| Compound | Symmetry | System | Method | Remark | Result |
|---|---|---|---|---|---|
| GaAs(110) with adsorbed OH (one per top Ga) and H (one per top As) | - | reaction O-H* + Hf(NMe2)4 → O-Hf(NMe2)3* + HNMe2 (first ligand exchange), A = 1.35 nm² per surface cell | r2SCAN+rVV10 | - | Hf-O bond length of the newly formed bond in the product 1.95 Å |
| hydroxylated MgO(111), with 13.1 bridging OH per nm² | - | N atom (in C6H18HfN3; bonded to 2 C and Hf; accepting an H bond from O; one of 3 alike) of the adsorbed product of the step O-H* + Hf(NMe2)4 → O-Hf(NMe2)3* + HNMe2, coverage 1.09 per nm² | PBEsol ΔSCF on r2SCAN+rVV10 geometries | not checked against measurements; the product may have lower forms | N 1s BE shift from N attached to 2 C and one Hf in TDMAHf vapor -2.64 eV |
| non-crystalline In–Ga–Zn oxide with [In]:[Ga]:[Zn] = 10:1:1 | - | In atom (bonded to 6 O at 2.07 to 2.58 Å), non-defective cell, melt-quench realization 3 | HSE06 on r2SCAN geometries | such values missed their lab check, which had only other elements; a learned potential made the glass | ¹¹⁵In quadrupole coupling C_Q (eQV_zz/h) 199 MHz |
| the gas-phase dissociative electron attachment e⁻ + AlMe(OSiMe3) → AlMe + OSiMe3⁻ | - | - | CCSD(T)//ωB97X-D3(BJ) | not checked against measurements | 0 K thermochemical threshold energy 1.22 eV |
| (0001)-oriented β-Si3N4 with 6.0 NH2 and 6.0 NH surface species per nm² | - | band of the antisymmetric Si-C stretch of CH3 bonded to Si (mixed with the rock of CH3 bonded to Si; one mode per cell) at the reacting site after the step N-H* + SiMe3Cl → N-SiMe3* + HCl, in-plane cell area of 1.5 nm² | r2SCAN+rVV10 | such values missed their lab check in r2SCAN+rVV10; the product may have lower forms | ω_harm 681 cm⁻¹; harmonic frequency of the deuterated isotopologue (D replacing H) 548 cm⁻¹ |
| amorphous In-Zn oxide (In:Zn = 1:3) | - | O atom (bonded to 2 In and 1 Zn at 1.93 to 2.14 Å), defect-free, quenched sample 2 | r2SCAN with semicore states | such values missed their lab check; a learned potential made the glass | ¹⁷O quadrupolar coupling constant C_Q 4.66 MHz |
| ethanethiol/Ni(111) adsorption system with a bare substrate surface | - | associative (non-dissociative) adsorption at 1.20 nm⁻² | r2SCAN+rVV10 | this method missed its lab check; at best metastable, as a reacted form is lower in r2SCAN+rVV10 | adsorption energy (negative if bound) -1.43 eV |
| gas-phase reaction ReCp(CO)2(NMe3) → ReCp(CO)2 + NMe3 | - | - | a collision-limit estimate on PBE0-D3(BJ) | not checked against measurements | upper-limit estimate of log10(k∞ / s⁻¹) at T = 200 °C 0.6; upper-limit estimate of log10(k∞ / s⁻¹) at T = 300 °C 3.9; upper-limit estimate of log10(k∞ / s⁻¹) at T = 400 °C 6.2 |
| H interstitial near the interface of pseudomorphic Al0.25Ga0.75N with GaN(0001) | - | 2.7 Å into the GaN from interface 1, the Ga face, (0001), of GaN against Al0.25Ga0.75N, bonded to 1 Ga + 1 N at charge +1, bonded to 3 Ga at charge -1 | DFT-r2SCAN | one site in one model; shallow levels aren't counted | charge state with minimum formation energy at the GaN VBM 1 e; stable charge state at the CBM of GaN -1 e |
| Mo(110) slab with adsorbed atomic B | - | - | optB88-vdW//rev-vdW-DF2 | the same calculation in rev-vdW-DF2 missed its lab check | formation energy w.r.t. BH3(g) + H2(g) -0.84 eV |
| corundum (aluminum(III) oxide) | - | H in an interstitial position, charge -1, S6 symmetry, local vibrational mode: the highest of 2, an asymmetric Al-H-Al stretch | HSE06 at r2SCAN's lattice | rough, as the stretch pulls hard on its neighbours | harmonic vibrational wavenumber 2185 cm⁻¹ |
| reaction Ir(chd)* → Ir* + chd* on Ir(211) | - | chd: 1,3-cyclohexadiene | harmonic transition-state theory on optB88-vdW//rev-vdW-DF2 | the same calculation in rev-vdW-DF2 missed its lab check on barriers; the barrier may be far too high, as the path may not begin at the reactant's lowest pose; DFT didn't follow the whole path | log10 of the forward rate coefficient in s⁻¹ at 200 °C 4.7; log10 of the forward rate coefficient in s⁻¹ at 300 °C 6.3; log10 of the forward rate coefficient in s⁻¹ at 400 °C 7.4; log10 of the reverse rate constant in s⁻¹ at 300 °C, per site at unit coverages 5.5 |
| loss of one Cl atom from adsorbed SiH3Cl to the Ni/Si-terminated NiSi(111) surface, leaving SiH3* and Cl* | - | - | rev-vdW-DF2 | not checked against measurements | ΔE of reaction with adsorbates at infinite separation -1.33 eV |
| gaseous NbClF4 | - | - | ωB97X-D3(BJ) | - | dipole moment 0.76 D |
| H-covered Si(001)-2×1 with rebonded SB steps | - | reaction BCl3(g) + H* → BCl2* + HCl(g) (exchange with a surface group; the two bonds swap partners) at a surface Si atom that is rebonded to a step, 4.73 nm² cell | ωB97M-V//r2SCAN+rVV10 with a CCSD(T) cluster correction | not checked against measurements | forward reaction barrier from the adsorbed state 1.69 eV; ΔE‡ measured from the infinitely separated reactants 1.33 eV; reverse barrier height with respect to the products in their adsorbed state 0.98 eV; effective energy barrier including the desorption step (largest climb from any state to any later state) 1.69 eV |
| gaseous TiCl3(NMe2) | - | name: trichloro(dimethylamido)titanium | ωB97M-V without VV10//ωB97X-D3(BJ) | not checked against measurements | isotropic static electronic polarizability 17.2 Å3 |
| InF3(01-12) | - | reaction In* + F* + Sn(acac)2(g) → In(acac)* + SnF(acac)(g) at a top In atom (originally bonded to 6 F), 1.17 nm² cell | r2SCAN+rVV10 | not checked against measurements | energy change on ligand uptake -0.64 eV |
| aqueous cleavage of the B-N bond of B(OH)2-NHBH2 (a cluster model of boron nitride) by acid hydrolysis with H3O⁺ | - | 3 additional explicit water molecules, 1 M etchant, associative mechanism | DLPNO-CCSD(T)/CBS//B3LYP-D4 plus ωB97M-V/SMD solvation | this method missed its lab check; probably too high, as the hydronium must stay beside the bond | Gibbs energy change ΔG for forming the prereaction complex from the separated reactants at 25 °C 34.5 kJ/mol; ΔG of TS1 for B-O bond formation at 25 °C with respect to the separate reactants 72.2 kJ/mol; free energy of intermediate 1 (adduct) at 25 °C with respect to the separated reactants 71.4 kJ/mol; Gibbs energy ΔG of transition state 2 (transfer of hydrogen) relative to the infinitely separated reactants at 25 °C 106.5 kJ/mol; free energy of intermediate 2 (an adduct) with respect to the isolated reactants at 25 °C 72.8 kJ/mol; ΔG(separated reactants → product complex) at 25 °C 7.9 kJ/mol |
| the third transition state in the aqueous cleavage of the Si-N bond of Si(NHSiH3)2(OH)-NHSiH3 (a cluster model of silicon nitride) by NH2O⁻ | - | 3 further explicit waters, etchant at 1 mol/L, associative path; at this point: Si-N breaks | ωB97M-V/SMD//B3LYP-D4 | - | Wiberg bond index (WBI) for the Si-N bond to the departing group 0.26; IAO charge on the central Si atom 1.76 e; IAO-derived partial atomic charge on the N being displaced -0.97 e |
| gas-phase silylation Cu(Me-amd) + SiH4 → Cu(SiH3) + HMe-amd | - | HMe-amd: N,N'-dimethylacetamidine, Me-amd: N,N'-dimethylacetamidinate | PBE0-D3(BJ)//ωB97X-D3(BJ) | not checked against measurements | reaction enthalpy ΔHr (298 K) -24.2 kJ/mol |
| P21/c monoclinic phase of ZrO2 with Al dopants on 12.5% of cation sites and Ta co-dopants on 12.5% | - | 0 GPa, Zr24Al4Ta4O64 quasirandom supercell, single configuration | DFT-r2SCAN | not checked against measurements | short lattice constant of the pseudocubic cell 5.086 Å; bpc (apc ≤ bpc ≤ cpc) 5.100 Å; long-axis lattice parameter of the pseudocubic cell 5.328 Å |
| a-In-Ga-O (cation ratio In:Ga = 1:1) | - | Ga atom (with a share of the trapped electrons; neighbours O at 1.90, 1.90, 2.00 and 2.16 Å; nearest metal In at 2.65 Å; 3.3 Å from the defect) at interstitial H (charge -1; as a hydroxyl; nearest metals Ga at 2.5 Å, Ga at 2.5 Å, Ga at 2.5 Å, In at 2.5 Å and Ga at 3.1 Å) | HSE06 ΔSCF on r2SCAN geometries | not checked against measurements; a learned potential made the glass; metals trap two of the electrons, and in HSE06 such forms are almost never as stable as charge +1; includes a lasting rearrangement of the glass; without the cell's charged background, about 0.2 eV higher per unit of positive charge | Ga 2p XPS binding energy shift vs. the mean over Ga atoms in the defect-free film -0.37 eV |
| third intermediate in the aqueous cleavage of the Si-N bond of Si(NH2)F2-NHSiH3 (a cluster model of silicon nitride) by HF | - | 3 further explicit waters, etchant at 1 mol/L, associative path; at this point: adduct | ωB97M-V/SMD//B3LYP-D4 | - | Wiberg bond index (WBI) for the Si-N bond to the departing group 0.46; IAO charge on the central Si atom 1.92 e; IAO-derived partial atomic charge on the N being displaced -0.94 e; Wiberg bond order (WBO) of the new silicon–oxygen bond 0.58 |
| Si(CH3)3(OC(CF3)(CHC(CF3)(O)))* dissociation to CH3* + Si(CH3)2(OC(CF3)(CHC(CF3)(O)))* on the (0001) facet of ruthenium | - | - | harmonic transition-state theory on RPBE//rev-vdW-DF2 | the reactant is unbound in this method, so this means little | log10 of the forward rate coefficient in s⁻¹ at 200 °C 1.1; log10 of the forward rate coefficient in s⁻¹ at 300 °C 3.0; log10 of the forward rate coefficient in s⁻¹ at 400 °C 4.4 |
| *WO2Cl2 + *SiH3 → *WO2Cl + *SiH3Cl on Si-terminated tetragonal-phase WSi2(112) | - | - | r2SCAN+rVV10//rev-vdW-DF2 | the same calculation in rev-vdW-DF2 missed its lab check | activation barrier with respect to the separately adsorbed reactants 1.22 eV |
| AlH(CH3)Cl on Al-terminated RuAl(100) | - | - | rev-vdW-DF2 | this method missed its lab check | adsorption energy E_ads (negative = bound) -2.28 eV; energy of formation from Al(s), CH4(g), HCl(g) and H2(g) -2.31 eV |
| AlMe2(OiPr) adsorbed on bare α-quartz SiO2(0001), closed by siloxane bridges | - | associative (non-dissociative) adsorption at 0.70 nm⁻² | HSE06-D3//r2SCAN+rVV10 | not checked against measurements; counts from the monomer, though the vapour can be largely dimers | adsorption energy (negative if bound) -1.13 eV |
| wurtzite gallium mononitride | - | substitutional Rh impurity at the Ga site, net spin moment: 0 μB for charge +2, 1 μB for charge +1 | HISS + one-dimensional multiphonon theory with HSE06 coupling | such values missed their lab check badly, and real capture can be far faster | direct MPE hole capture cross section at 300 K (initial charge +1) 1.8e-17 cm² |
| GaN (wurtzite), Sc content 8.33% of cation sites | - | -1% biaxially strained (0001) film, disorder represented by a single Ga44Sc4N48 SQS, concerted polarization flip through the flat-layered hexagonal structure | DFT-r2SCAN | the same calculation in r2SCAN+rVV10 missed its lab check; real films switch at far lower fields | intrinsic coercive field from max. dE/dP along the path, forward switching 43.0 MV/cm; Ec (intrinsic, max. path slope, backward) 43.2 MV/cm |
| amorphous SiO2 with one OH group to six Si (modelled as Si36O75H6) | - | reaction Si-O + H2 → Si-H + H-O of one molecule with one Si-O bond, at one 1.61 Å bond picked as typical, with the attacked Si bonded to 4 O, and the leaving O to 2 Si at an angle of 157° to the bond | transition-state theory on r2SCAN+rVV10 | not checked against measurements; the glass is a bond-switching model; may be several orders of magnitude too high; no tunnelling or back reaction | base-10 logarithm of the unimolecular rate constant in s⁻¹ for reaction of the pre-reactive complex at 25 °C -26.1; lg r at 25 °C (reaction frequency r per bond in s⁻¹, gas uptake equilibrated at 1 bar) -39.4 |
| polar orthorhombic (Pca21) HfO2 with Be on 6.25% of the cation sites and compensating vacancies on 3.12% of the O sites | - | stress-free, one quasi-random Hf30Be2O62 cell, single domain, axis 1 the long one and 3 along the polarization as counted from fluorite | DFT-r2SCAN | not checked against measurements | piezoelectric coefficient d33 -1.2 pm/V; piezoelectric coefficient d31 -4.1 pm/V; piezoelectric coefficient d32 -1.6 pm/V; piezoelectric coefficient d15 -1.1 pm/V; piezoelectric coefficient d24 8.9 pm/V; substrate-clamped piezoelectric response d33,f along c -2.83 pm/V |
| trigonal niobium subnitride | P-31m | vacancy-mediated Si diffusion, substituting for Nb, as a complex with a vacant Nb site | DFT-r2SCAN | not checked against measurements; activation energies built on it missed their lab check | migration barrier in all three dimensions 3.27 eV; highest transition-state energy among the impurity hops, referenced to the ground-state impurity–vacancy complex 3.05 eV |